Within G0W0's levels and their symmetry (from r2SCAN, with HSE06's spin-orbit coupling), laitakarite (Bi4Se3) [R-3m, no. 166] (start: r²SCAN) is found to have a margin of the class by G0W0 of 0.21 eV.

Si2Te [Cmcm] (start: r²SCAN) was studied in G0W0's levels and their symmetry (from r2SCAN, with HSE06's spin-orbit coupling), where its margin of the class by G0W0 equals 0.56 eV and its inversion energy by G0W0 (negative if inverted) equals 0.56 eV.

Bi2GeTe4 [R-3m, no. 166] (start: HSE06) was studied in G₀W₀@HSE06 with spin-orbit coupling, where its margin of the class by G0W0 equals 0.13 eV and its inversion energy by G0W0 (negative if inverted) equals -0.33 eV.

Hg4TeS3 [I-42m, no. 121] (start: HSE06) was studied in G₀W₀@HSE06 with spin-orbit coupling, where its margin of the class by G0W0 equals 0.16 eV and its inversion energy by G0W0 (negative if inverted) equals 0.16 eV.

ZrMo2Al4 [I4/mmm, no. 139] (start: r²SCAN) was studied in G0W0's levels and their symmetry (from r2SCAN, with HSE06's spin-orbit coupling), where its margin of the class by G0W0 equals 0.03 eV and its inversion energy by G0W0 (negative if inverted) equals -0.03 eV.

RhGeAs [P21/c] (start: HSE06) was studied in G₀W₀@HSE06 with spin-orbit coupling, where its margin of the class by G0W0 equals 0.25 eV and its inversion energy by G0W0 (negative if inverted) equals 0.25 eV.

Hg2CdTe2S [I-4m2, no. 119] (start: HSE06) was studied in G₀W₀@HSE06 with spin-orbit coupling, where its margin of the class by G0W0 equals 0.51 eV and its inversion energy by G0W0 (negative if inverted) equals 0.51 eV.

Within G₀W₀@HSE06 with spin-orbit coupling, PbBi2Se4 [R-3m, no. 166] (start: HSE06) is found to have a margin of the class by G0W0 of 0.07 eV and an inversion energy by G0W0 (negative if inverted) of 0.07 eV.

Within G₀W₀@HSE06 with spin-orbit coupling, CdIn2GeAs4 [I-4, no. 82] (start: HSE06) is found to have a margin of the class by G0W0 of 0.25 eV and an inversion energy by G0W0 (negative if inverted) of 0.25 eV.

GeSbTe [C2/m, no. 12] (start: HSE06) was studied in G₀W₀@HSE06 with spin-orbit coupling, where its margin of the class by G0W0 equals 0.08 eV and its inversion energy by G0W0 (negative if inverted) equals 0.08 eV.